Simulation summary

With r²SCAN+rVV10, we obtain for the (100) surface of half-Heusler HfNiSn in F-43m (no spin) a surface energy of 2.33 J/m2.
With r2SCAN, we obtain for the (100) facet of Th5Si4 in P4_12_12, #92 a surface energy of 1.34 J/m2.
Calculations on the (02-3) facet of ordered GdGa0.125Al0.875O3 in P-1, #2 with r2SCAN yield a surface energy of 1.56 J/m2.
Calculations on the (211) surface of Nb2MoB2 in P4/mbm with r2SCAN yield a surface energy of 3.28 J/m2.
With r²SCAN+rVV10, we obtain for the (20-1) surface of Na3NbO4 in C2/m a surface energy of 1.02 J/m2.
With r2SCAN, we obtain for the (0001) surface of Ta2Mn3Ir in P63/mmc a surface energy of 2.74 J/m2.
With r2SCAN, we obtain for the (100) facet of Mn4FeGa in C2/m, #12 a surface energy of 1.92 J/m2.
With r²SCAN+rVV10, we obtain for the (101) surface of CuCd2AlTe4 in I-42m a surface energy of 0.48 J/m2.
Calculations on the (221) facet of Nb3Ge2 in P4/mbm, #127 with PBEsol yield a surface energy of 1.93 J/m2.
With r2SCAN, we obtain for the (001) facet of Mg36RuIr17 in P4/mmm, #123 a surface energy of 0.61 J/m2.
Calculations on the (20-21) facet of ThIrGa in P-62m, #189 with r2SCAN yield a surface energy of 1.42 J/m2.
Calculations on the (1-10) facet of Ag16Ga8B8OS31 in P1, #1 with r2SCAN yield a surface energy of 0.35 J/m2.
With r2SCAN, we obtain for the (001) facet of ordered Mg2Hf0.125Ti0.875O4 in C2, #5 a surface energy of 1.26 J/m2.
Calculations on the (10-2) facet of Te17Se12 in P1, #1 with r²SCAN+rVV10 (remark: perhaps lowered by a distortion) yield a surface energy of 0.27 J/m2.
With r²SCAN+rVV10, we obtain for the (001) facet of PtIn31Te16Se32 in Cm, #8 a surface energy of 0.49 J/m2.
With r²SCAN+rVV10, we obtain for the (310) facet of Hf3Se4 in I4_132, #214 a surface energy of 0.51 J/m2.
With r2SCAN, we obtain for the (221) facet of CsCl-type SmRh a surface energy of 1.28 J/m2.
With r2SCAN, we obtain for the (112) facet of scheelite-type SmVO4 a surface energy of 1.03 J/m2.
With r2SCAN, we obtain for the (110) facet of SmCu6In6 in Immm, #71 a surface energy of 1.02 J/m2.
Calculations on the (112) facet of Pd3Se in Cmcm, #63 with r²SCAN+rVV10 yield a surface energy of 1.11 J/m2.
Calculations on the (11-20) facet of Ho6NiBi2 in P-62m, #189 with r2SCAN yield a surface energy of 0.96 J/m2.
Calculations on the (010) surface of Ba17PbCr12S36 in C2 with r2SCAN yield a surface energy of 0.58 J/m2.
Calculations on the (111) surface of PbCuAsO4 in P-1 with r2SCAN yield a surface energy of 0.34 J/m2.
With r2SCAN, we obtain for the (112) facet of MoRu3P2 in Pmn2_1, #31 a surface energy of 2.22 J/m2.